First-principles data

beta-Si3N4 (P63/m), Se on N's site, 2c (on the threefold axis) N site, charge +1 by r2SCAN => displacement of Se from the lattice site 0.00 Å